[r²SCAN+rVV10] orthorhombic GeAs2S5 (Pba2): average volume per atom = 24 A^3/atom
[r²SCAN+DMFT at 600 K with a fixed double counting] Fe13Co2Rh5 (I4/mmm), double counting: fixed, bands: r2scan, kelvin: 600: magnetic-ion character at the poorer band edge in DMFT, set to 0 if gapless or if a wide band determines the gap = 0.00 %, DMFT lasting moment m averaged over the Fe sites = 2.39 μ_B
[GW (G0W0@HSE06)] triclinic N3O16Zr4P2HF10 (P1), start: HSE06: theoretical band gap = 7.6 eV
[G0W0 with spin-orbit coupling] monoclinic thallium tin sulfide Tl4SnS4 (P2/m): theoretical band gap = 1.3 eV; vs experiment: Tl4SnS4 (monoclinic): band gap = 2.0 eV